First-principles data

H<sub>2</sub>O<sub>2</sub> on the Si(100)-(2×1):F surface, one F on every dimer atom, coverage 0.85 per nm², reacted: split into 2 × OH (on Si), 1 O-O bond opened | RPBE-D3//r2SCAN+rVV10 (remark: not checked against measurements; other products may be lower) | energy of reactive adsorption from the gas phase, negative for exothermic adsorption: -5.21 eV
Ru(acac)3 on the bare molybdenum (110) surface, coverage 0.65 per nm², reacted: split into RuC10H14O4 (on Mo) and C5H7O2 (on Mo), 2 Ru-O bonds opened | vdW-DF2 (remark: the same calculation in r2SCAN+rVV10 missed its lab check; other products may be lower) | energy of reactive adsorption from the gas phase, negative for exothermic adsorption: -4.14 eV
Br<sub>2</sub>/TiN(100) adsorption system with a bare substrate, coverage 0.86 per nm², reacted: split into 2 × Br (on Ti), 1 Br-Br bond opened | r2SCAN+rVV10 (remark: this method missed its lab check) | energy of reactive adsorption from the gas phase, negative for exothermic adsorption: -5.03 eV
ZnMe2 adsorbed on fluorinated bixbyite In2O3(111), with 10.1 F per nm², coverage 0.56 per nm², reacted: split into ZnCH3 (on F) and CH3 (on O), 1 Zn-C bond opened | RPBE-D3//r2SCAN+rVV10 (remark: not checked against measurements; electrons probably enter the slab's conduction band, so it's sensitive to the cell and method; one of several forms of this termination; other products may be lower) | energy of reactive adsorption from the gas phase, negative for exothermic adsorption: -1.83 eV
Al(NMe2)3 adsorbed on amorphous SiO2 with 4.1 OH per nm², coverage 0.69 per nm², reacted: AlC6H20N3 (with H2 from the surface, on O) | r2SCAN+rVV10 (remark: this method missed its lab check; one small patch, and a learned potential made the glass; counts from the monomer, though the vapour can be largely dimers; the surface is metastable, as it has a lower form; other products may be lower) | energy of reactive adsorption from the gas phase, negative for exothermic adsorption: -3.67 eV
Hf(NEtMe)4 adsorbed on amorphous InGaZnO4 with 6.9 OH per nm², coverage 0.43 per nm², reacted: HfC12H33N4 (with H from the surface, on Ga and O) | r2SCAN+rVV10 (remark: not checked against measurements; one small patch, and a learned potential made the glass; the surface is metastable, as it has a lower form; other products may be lower) | energy of reactive adsorption from the gas phase, negative for exothermic adsorption: -3.67 eV
acetone adsorbed on Ru(0001), with a full layer of H in fcc hollows, coverage 0.99 per nm², reacted: C3H7O (with H from the surface, on Ru) | vdW-DF2 (remark: not checked against measurements; other products may be lower) | energy of reactive adsorption from the gas phase, negative for exothermic adsorption: -0.70 eV
InMe3 adsorbed on bare wurtzite ZnO(10-10), coverage 0.75 per nm², reacted: split into InC2H6 (on O) and CH3 (on Zn), 1 In-C bond opened | HSE06-D3//r2SCAN+rVV10 (remark: not checked against measurements; other products may be lower) | energy of reactive adsorption from the gas phase, negative for exothermic adsorption: -1.94 eV
GaMe3 adsorbed on bare β-Si3N4(0001), coverage 0.67 per nm², reacted: split into Ga (on N) and 3 × CH3 (on Si), 3 Ga-C bonds opened | HSE06-D3//r2SCAN+rVV10 (remark: not checked against measurements; the surface is metastable, as it has a lower form) | energy of reactive adsorption from the gas phase, negative for exothermic adsorption: -7.47 eV
ethanethiol (EtSH) on the bare (10-10) facet of AlN, coverage 1.08 per nm², reacted: split into C2H5S (on Al) and H (on N), 1 S-H bond opened | rev-vdW-DF2//r2SCAN+rVV10 (remark: not checked against measurements; other products may be lower) | energy of reactive adsorption from the gas phase, negative for exothermic adsorption: -2.91 eV
InMe3 adsorbed on Ge(100)-(2×1), with one Cl on each dimer atom, coverage 0.78 per nm², reacted: split into InC2H6Cl (with Cl from the surface, unbound) and CH3 (on Ge), 1 In-C bond opened | RPBE-D3//r2SCAN+rVV10 (remark: not checked against measurements; other products may be lower) | energy of reactive adsorption from the gas phase, negative for exothermic adsorption: -1.41 eV
HCl/hydroxylated α-Al<sub>2</sub>O<sub>3</sub>(0001), bridging OH density 15.3 nm⁻², coverage 0.73 per nm², reacted: split into Cl (unbound) and H (on O), 1 Cl-H bond opened | HSE06-D3//r2SCAN+rVV10 (remark: not checked against measurements; other products may be lower) | energy of reactive adsorption from the gas phase, negative for exothermic adsorption: -1.07 eV
RuO<sub>4</sub> adsorbed on W(110)-(2×1)-O with 0.5 ML O in threefold hollows, coverage 0.88 per nm², reacted: split into RuO2 (on W) and 2 × O (on W), 2 Ru-O bonds opened | r2SCAN+rVV10 (remark: not checked against measurements; other products may be lower) | energy of reactive adsorption from the gas phase, negative for exothermic adsorption: -10.00 eV
CO<sub>2</sub> on hydroxylated monoclinic HfO<sub>2</sub>(-111) with 2.3 terminal and 2.3 bridging OH per nm², coverage 0.76 per nm², reacted: CHO3 (with OH from the surface, on Hf) | HSE06-D3//r2SCAN+rVV10 (remark: not checked against measurements; other products may be lower) | energy of reactive adsorption from the gas phase, negative for exothermic adsorption: -1.24 eV
SiH(NMe2)3 adsorbed on bare Co(0001), coverage 1.19 per nm², reacted: split into SiC6H18N3 (on Co) and H (on Co), 1 Si-H bond opened | r2SCAN+rVV10 (remark: this method missed its lab check; other products may be lower) | energy of reactive adsorption from the gas phase, negative for exothermic adsorption: -2.48 eV
ZrCl<sub>4</sub> over fluorinated c-Y<sub>2</sub>O<sub>3</sub>(111) (bixbyite, 3.1 F_br per nm²), coverage 0.52 per nm², reacted: split into ZrCl3 (on O and Y) and Cl (on Y), 1 Zr-Cl bond opened | HSE06-D3//r2SCAN+rVV10 (remark: not checked against measurements; other products may be lower) | energy of reactive adsorption from the gas phase, negative for exothermic adsorption: -3.99 eV
HCl/Ta(110), clean surface, coverage 0.81 per nm², reacted: split into Cl (on Ta) and H (on Ta), 1 Cl-H bond opened | r2SCAN+rVV10 (remark: this method missed its lab check; other products may be lower) | energy of reactive adsorption from the gas phase, negative for exothermic adsorption: -3.97 eV
Pt(MeCp)Me3 adsorbed on bare RuAl(110), coverage 1.00 per nm², reacted: split into PtC8H12 (on Al and Ru), CH3 (on Al and Ru) and H (on Ru), 4 Pt-C and 1 C-H bonds opened | vdW-DF2 (remark: the same calculation in r2SCAN+rVV10 missed its lab check; other products may be lower) | energy of reactive adsorption from the gas phase, negative for exothermic adsorption: -1.39 eV
1,3-dimethylimidazol-2-ylidene adsorbed on bare Cu2O(111), coverage 0.81 per nm², reacted: C5H8N2O (with O from the surface, unbound) | ωB97M-V//r2SCAN+rVV10 (remark: other products may be lower) | energy of reactive adsorption from the gas phase, negative for exothermic adsorption: -2.30 eV
SiMe3F adsorbed on hydroxylated monoclinic ZrO2(-111), with 4.5 bridging OH per nm², coverage 0.75 per nm², reacted: split into SiC3H9 (on O) and F (on Zr), 1 Si-F bond opened | rev-vdW-DF2//r2SCAN+rVV10 (remark: not checked against measurements; other products may be lower) | energy of reactive adsorption from the gas phase, negative for exothermic adsorption: -1.15 eV
CO/H/Si<sub>0.5</sub>Ge<sub>0.5</sub>(100)-(2×1) with 1 ML H, i.e. one H per surface dimer atom, coverage 0.82 per nm², reacted: its C on 1 Ge and 1 Si, inserted into a surface bond, and in the surface 1 Ge-Si bond opened | RPBE-D3//r2SCAN+rVV10 (remark: not checked against measurements; one random arrangement of the alloy; other products may be lower) | energy of reactive adsorption from the gas phase, negative for exothermic adsorption: -0.14 eV
MeOH adsorbed on bare GaN(10-10), coverage 1.01 per nm², reacted: split into CH3O (on Ga) and H (on N), 1 O-H bond opened | ωB97M-V//r2SCAN+rVV10 (remark: not checked against measurements; other products may be lower) | energy of reactive adsorption from the gas phase, negative for exothermic adsorption: -2.45 eV
InMe3 adsorbed on Ir(111), with a quarter layer of O in fcc hollows (2×2), coverage 0.98 per nm², reacted: split into InCH3 (on Ir) and 2 × CH3 (on Ir), 2 In-C bonds opened | rev-vdW-DF2 (remark: not checked against measurements; other products may be lower) | energy of reactive adsorption from the gas phase, negative for exothermic adsorption: -3.44 eV
HexSH adsorbed on bare RuO2(110), coverage 0.85 per nm², reacted: split into C6H13S (on Ru) and H (on O), 1 S-H bond opened | rev-vdW-DF2 (remark: the same calculation in r2SCAN+rVV10 missed its lab check; other products may be lower) | energy of reactive adsorption from the gas phase, negative for exothermic adsorption: -2.94 eV
CF2 adsorbed on bare cubic TaN(100), distorted, coverage 0.65 per nm², reacted: split into C (on N and Ta) and 2 × F (on Ta), 2 C-F bonds opened | rev-vdW-DF2 (remark: the same calculation in r2SCAN+rVV10 missed its lab check; the thin slab distorts; the surface is metastable, as it has a lower form; other products may be lower) | energy of reactive adsorption from the gas phase, negative for exothermic adsorption: -7.15 eV
Al(NMe2)3 adsorbed on hydroxylated anatase TiO2(001), with 4.7 terminal OH per nm², coverage 0.78 per nm², reacted: AlC6H20N3 (with H2 from the surface, on O) | HSE06-D3//r2SCAN+rVV10 (remark: not checked against measurements; the real surface's reconstruction is left out; counts from the monomer, though the vapour can be largely dimers; other products may be lower) | energy of reactive adsorption from the gas phase, negative for exothermic adsorption: -3.62 eV
atomic H adsorbed on GaAs(110), with one OH on each top Ga and one H on each top As, coverage 0.74 per nm², reacted: OH2 (with OH from the surface, unbound) | HSE06-D3//r2SCAN+rVV10 (remark: not checked against measurements; the surface is metastable, as it has a lower form; other products may be lower) | energy of reactive adsorption from the gas phase, negative for exothermic adsorption: -1.50 eV